DFT results

DFT-r2SCAN gives TiRhAs [P-62m] an interband ε2 (3 eV) of 17 and an interband ε2 (5 eV) of 7.9.

DFT-r2SCAN predicts that BCuSc [Cmcm] has an interband ε2 (3 eV) of 16 and an interband ε2 (5 eV) of 8.3.

DFT-r2SCAN gives As4La2Ni3Zn [P-4m2] an interband ε2 (3 eV) of 13 and an interband ε2 (5 eV) of 9.0.

DFT-r2SCAN predicts that MgFe2RuC [P4/mmm] has an interband ε2 (0.5 eV) of 45, an interband ε2 (0.75 eV) of 43, an interband ε2 (1 eV) of 39, an interband ε2 (1.25 eV) of 29, an interband ε2 (1.5 eV) of 20 and an interband ε2 (2 eV) of 16.

DFT-r2SCAN predicts that Al4IrPdY2 [Amm2] has an interband ε2 (3 eV) of 12 and an interband ε2 (5 eV) of 8.2.

DFT-r2SCAN predicts that AsInNi3 [Pbcm] has an interband ε2 (3 eV) of 11 and an interband ε2 (5 eV) of 9.7.

DFT-r2SCAN predicts that AuGa7Sr2 [P4mm] has an interband ε2 (3 eV) of 17 and an interband ε2 (5 eV) of 5.5.

r2SCAN+rVV10 predicts that MgSn4Te5 [R-3m] has an interband ε2 (3 eV) of 20 and an interband ε2 (5 eV) of 3.2.

DFT-r2SCAN predicts that Y2MgFe2 [P4/mbm] has an interband ε2 (3 eV) of 11 and an interband ε2 (5 eV) of 4.3.

DFT-r2SCAN gives EuPt2Si2 [I4/mmm] an interband ε2 (0.5 eV) of 95, an interband ε2 (0.75 eV) of 60, an interband ε2 (1 eV) of 36, an interband ε2 (1.25 eV) of 25, an interband ε2 (1.5 eV) of 18 and an interband ε2 (2 eV) of 9.9.

DFT-r2SCAN gives Ni4P4Sc3 [Immm] an interband ε2 (0.5 eV) of 23, an interband ε2 (0.75 eV) of 24, an interband ε2 (1 eV) of 24, an interband ε2 (1.25 eV) of 19, an interband ε2 (1.5 eV) of 22 and an interband ε2 (2 eV) of 21.

DFT-r2SCAN gives La2O5Sc2 [Imma] an interband ε2 (3 eV) of 1.5 and an interband ε2 (5 eV) of 1.9.

DFT-r2SCAN predicts that Ir2PtRh [Pmm2] has an interband ε2 (0.5 eV) of 256, an interband ε2 (0.75 eV) of 150, an interband ε2 (1 eV) of 73, an interband ε2 (1.25 eV) of 54, an interband ε2 (1.5 eV) of 44 and an interband ε2 (2 eV) of 30.

DFT-r2SCAN gives Au3La5 [P63/mcm] an interband ε2 (0.5 eV) of 93, an interband ε2 (0.75 eV) of 63, an interband ε2 (1 eV) of 46, an interband ε2 (1.25 eV) of 33, an interband ε2 (1.5 eV) of 30 and an interband ε2 (2 eV) of 15.

DFT-r2SCAN gives Ir5Sc2Sn [Pbam] an interband ε2 (0.5 eV) of 58, an interband ε2 (0.75 eV) of 51, an interband ε2 (1 eV) of 40, an interband ε2 (1.25 eV) of 29, an interband ε2 (1.5 eV) of 28 and an interband ε2 (2 eV) of 27.

DFT-r2SCAN predicts that Mg8InGa5 [I-4] has an interband ε2 (3 eV) of 7.0 and an interband ε2 (5 eV) of 1.7.